| Crystal | Space group | System | Method | Remark | ²⁹Si A-tensor principal component of least magnitude [MHz] | Intermediate-magnitude principal value of the ²⁹Si hyperfine tensor [MHz] | Silicon-29 hyperfine interaction along the principal axis of strongest coupling [MHz] |
|---|---|---|---|---|---|---|---|
| 4H-SiC | P6_3mc | arsenic-for-silicon substitution adjacent to a chlorine-for-carbon substitution, 4H polytype, charge -1, spin 1/2, on the hexagonal site of C and the hexagonal site of Si, about C1 symmetry, nucleus: Si with 4 C at 1.88 to 1.89 Å, 2.66 Å from the atom with the most spin | HSE06 hybrid DFT | the isotropic part lacks core polarization | -14.4 | -14.6 | -19.9 |
| α-quartz SiO2 | P3_221 | carbon-for-silicon substitution adjacent to potassium at an interstitial site, charge 0, spin 1/2, about C1 symmetry, nucleus: Si with 4 O at 1.60 to 1.64 Å, 2.67 Å from the atom with the most spin | HSE06 hybrid DFT | the isotropic part lacks core polarization | -12.0 | -12.1 | -17.6 |
| zinc-blende SiGe | F-43m | Mn on Si's site, an ordered alloy, charge -1, spin 2, about Cs symmetry, nucleus: Si with 4 Ge at 2.37 to 2.41 Å, 3.95 Å from the atom with the most spin, mean of 2 alike | HSE06 hybrid DFT | may be spin-contaminated; the isotropic part lacks core polarization | -4.51 | -4.68 | -5.76 |
| β-Si3N4 | - | iridium-for-silicon substitution, charge -2, spin 1/2, about C1 symmetry, nucleus: Si with 4 N at 1.64 to 1.76 Å, 3.14 Å from the atom with the most spin | HSE06 hybrid DFT | the ground state is unsure; the isotropic part lacks core polarization | 7.02 | 9.44 | 10.4 |
| diamond cubic Si | - | rhodium at an interstitial site, charge +1, spin 1, about Td symmetry, nucleus: Si with 4 Si at 2.36 to 2.40 Å and 1 Rh at 2.75 Å, 2.75 Å from the atom with the most spin, mean of 6 alike | HSE06 hybrid DFT | rough, as it's sensitive to the k-mesh; the isotropic part lacks core polarization | -1.77 | -2.53 | -9.10 |
| hafnon (HfSiO4) | - | phosphorus-for-silicon substitution adjacent to a titanium-for-hafnium substitution, charge -2, spin 1/2, about C1 symmetry, nucleus: Si with 4 O at 1.62 to 1.63 Å, 3.46 Å from the atom with the most spin | HSE06 hybrid DFT | the isotropic part lacks core polarization | -5.38 | -5.46 | -7.42 |
| ferroelectric orthorhombic HfO2 | - | magnesium-for-hafnium substitution adjacent to a silicon-for-hafnium substitution, charge -3, spin 1/2, about C1 symmetry, nucleus: Si with 3 O at 1.67 to 1.70 Å, part of the defect and with the most spin | HSE06 hybrid DFT | the electron may be partly the host's own; the isotropic part lacks core polarization | -1546 | -1547 | -1728 |
| ordered Hf0.5Zr0.5O2 | Pc | aluminum-for-hafnium substitution adjacent to a silicon-for-hafnium substitution, polar orthorhombic phase, Hf and Zr in alternate (001) planes, charge 0, spin 1/2, about C1 symmetry, nucleus: Si with 4 O at 1.67 to 1.70 Å, part of the defect, 2.86 Å from the atom with the most spin | HSE06 hybrid DFT | a lower, rearranged state exists; the isotropic part lacks core polarization | 0.52 | 1.77 | 1.78 |